Simulation summary

Calculations on gaseous Mo(NCMe)2 (name: bis(acetonitrile)molybdenum) with binary-encounter-Bethe (BEB) theory on G0W0 levels//ωB97X-D3(BJ) (remark: not checked against measurements) yield an electron-impact total ionization cross section (TICS) at 8 eV of 0.0357 Å², an electron-impact total ionization cross section (TICS) at 10 eV of 0.979 Å², an electron-impact total ionization cross section (TICS) at 12 eV of 2.05 Å², an electron-impact total ionization cross section (TICS) at 15 eV of 4.32 Å², an electron-impact total ionization cross section (TICS) at 20 eV of 8.80 Å² and an electron-impact total ionization cross section (TICS) at 30 eV of 14.7 Å².
With binary-encounter-Bethe (BEB) theory on G0W0 levels//ωB97X-D3(BJ), we obtain for gaseous GaEt2 (name: diethylgallium) (remark: not checked against measurements) an electron-impact total ionization cross section (TICS) at 8 eV of 0.193 Å², an electron-impact total ionization cross section (TICS) at 10 eV of 0.671 Å², an electron-impact total ionization cross section (TICS) at 12 eV of 1.27 Å², an electron-impact total ionization cross section (TICS) at 15 eV of 3.02 Å², an electron-impact total ionization cross section (TICS) at 20 eV of 6.72 Å² and an electron-impact total ionization cross section (TICS) at 30 eV of 11.7 Å².
Calculations on gaseous WCp(CO)2(NO) (name: dicarbonyl(cyclopentadienyl)(nitrosyl)tungsten) with binary-encounter-Bethe (BEB) theory on G0W0 levels//ωB97X-D3(BJ) (remark: not checked against measurements) yield an electron-impact total ionization cross section (TICS) at 8 eV of 0.0697 Å², an electron-impact total ionization cross section (TICS) at 10 eV of 1.08 Å², an electron-impact total ionization cross section (TICS) at 12 eV of 2.54 Å², an electron-impact total ionization cross section (TICS) at 15 eV of 4.73 Å², an electron-impact total ionization cross section (TICS) at 20 eV of 10.0 Å² and an electron-impact total ionization cross section (TICS) at 30 eV of 18.1 Å².
Calculations on gaseous SiMe2(iPr) (name: isopropyldimethylsilicon) with binary-encounter-Bethe (BEB) theory on G0W0 levels//ωB97X-D3(BJ) (remark: not checked against measurements) yield an electron-impact total ionization cross section (TICS) at 8 eV of 0.0999 Å², an electron-impact total ionization cross section (TICS) at 10 eV of 0.470 Å², an electron-impact total ionization cross section (TICS) at 12 eV of 1.15 Å², an electron-impact total ionization cross section (TICS) at 15 eV of 3.12 Å², an electron-impact total ionization cross section (TICS) at 20 eV of 7.75 Å² and an electron-impact total ionization cross section (TICS) at 30 eV of 14.1 Å².
Calculations on gaseous GeH2(thf) (name: dihydrido(tetrahydrofuran)germanium) with binary-encounter-Bethe (BEB) theory on G0W0 levels//ωB97X-D3(BJ) (remark: not checked against measurements) yield an electron-impact total ionization cross section (TICS) at 8 eV of 0.0223 Å², an electron-impact total ionization cross section (TICS) at 10 eV of 0.776 Å², an electron-impact total ionization cross section (TICS) at 12 eV of 1.78 Å², an electron-impact total ionization cross section (TICS) at 15 eV of 3.75 Å², an electron-impact total ionization cross section (TICS) at 20 eV of 7.51 Å² and an electron-impact total ionization cross section (TICS) at 30 eV of 12.9 Å².
Calculations on gaseous Ru(EtCp)(dmpd) (name: (2,4-dimethylpentadienyl)(ethylcyclopentadienyl)ruthenium (DER)) with binary-encounter-Bethe (BEB) theory on G0W0 levels//ωB97X-D3(BJ) (remark: not checked against measurements) yield an electron-impact total ionization cross section (TICS) at 8 eV of 0.315 Å², an electron-impact total ionization cross section (TICS) at 10 eV of 2.15 Å², an electron-impact total ionization cross section (TICS) at 12 eV of 4.49 Å², an electron-impact total ionization cross section (TICS) at 15 eV of 9.61 Å², an electron-impact total ionization cross section (TICS) at 20 eV of 19.4 Å² and an electron-impact total ionization cross section (TICS) at 30 eV of 33.1 Å².
With binary-encounter-Bethe (BEB) theory on G0W0 levels//ωB97X-D3(BJ), we obtain for gaseous Mo(CO)5(thf) (name: pentacarbonyl(tetrahydrofuran)molybdenum) (remark: not checked against measurements) an electron-impact total ionization cross section (TICS) at 8 eV of 0.309 Å², an electron-impact total ionization cross section (TICS) at 10 eV of 1.53 Å², an electron-impact total ionization cross section (TICS) at 12 eV of 2.69 Å², an electron-impact total ionization cross section (TICS) at 15 eV of 4.90 Å², an electron-impact total ionization cross section (TICS) at 20 eV of 11.5 Å² and an electron-impact total ionization cross section (TICS) at 30 eV of 22.0 Å².
With binary-encounter-Bethe (BEB) theory on G0W0 levels//ωB97X-D3(BJ), we obtain for gaseous WCl3(NH2) (name: amidotrichlorotungsten) (remark: not checked against measurements) an electron-impact total ionization cross section (TICS) at 8 eV of 0.0235 Å², an electron-impact total ionization cross section (TICS) at 10 eV of 0.368 Å², an electron-impact total ionization cross section (TICS) at 12 eV of 0.867 Å², an electron-impact total ionization cross section (TICS) at 15 eV of 3.36 Å², an electron-impact total ionization cross section (TICS) at 20 eV of 7.90 Å² and an electron-impact total ionization cross section (TICS) at 30 eV of 13.7 Å².
With binary-encounter-Bethe (BEB) theory on G0W0 levels//ωB97X-D3(BJ), we obtain for gaseous SiMe(OH)2 (name: dihydroxo(methyl)silicon) (remark: not checked against measurements) an electron-impact total ionization cross section (TICS) at 8 eV of 0.00807 Å², an electron-impact total ionization cross section (TICS) at 10 eV of 0.256 Å², an electron-impact total ionization cross section (TICS) at 12 eV of 0.494 Å², an electron-impact total ionization cross section (TICS) at 15 eV of 1.35 Å², an electron-impact total ionization cross section (TICS) at 20 eV of 3.53 Å² and an electron-impact total ionization cross section (TICS) at 30 eV of 6.77 Å².
Calculations on gaseous Co(NH2)(iPr-amd) (name: amido(N,N'-diisopropylacetamidinato)cobalt) with binary-encounter-Bethe (BEB) theory on Hartree-Fock orbitals with an ωB97M-V threshold (remark: not checked against measurements; its ionization threshold is unsure) yield an electron-impact total ionization cross section (TICS) at 8 eV of 0.0265 Å², an electron-impact total ionization cross section (TICS) at 10 eV of 0.448 Å², an electron-impact total ionization cross section (TICS) at 12 eV of 1.22 Å², an electron-impact total ionization cross section (TICS) at 15 eV of 3.39 Å², an electron-impact total ionization cross section (TICS) at 20 eV of 9.21 Å² and an electron-impact total ionization cross section (TICS) at 30 eV of 18.3 Å².
Calculations on gaseous Hf(NEtMe)3 (name: tris(ethylmethylamido)hafnium) with binary-encounter-Bethe (BEB) theory on G0W0 levels//ωB97X-D3(BJ) (remark: not checked against measurements) yield an electron-impact total ionization cross section (TICS) at 8 eV of 0.923 Å², an electron-impact total ionization cross section (TICS) at 10 eV of 2.52 Å², an electron-impact total ionization cross section (TICS) at 12 eV of 4.31 Å², an electron-impact total ionization cross section (TICS) at 15 eV of 8.55 Å², an electron-impact total ionization cross section (TICS) at 20 eV of 17.5 Å² and an electron-impact total ionization cross section (TICS) at 30 eV of 30.0 Å².
With binary-encounter-Bethe (BEB) theory on G0W0 levels//ωB97X-D3(BJ), we obtain for gaseous Cr(acac)2 (name: bis(acetylacetonato)chromium) (remark: not checked against measurements) an electron-impact total ionization cross section (TICS) at 8 eV of 0.0237 Å², an electron-impact total ionization cross section (TICS) at 10 eV of 0.725 Å², an electron-impact total ionization cross section (TICS) at 12 eV of 2.09 Å², an electron-impact total ionization cross section (TICS) at 15 eV of 5.17 Å², an electron-impact total ionization cross section (TICS) at 20 eV of 12.7 Å² and an electron-impact total ionization cross section (TICS) at 30 eV of 23.8 Å².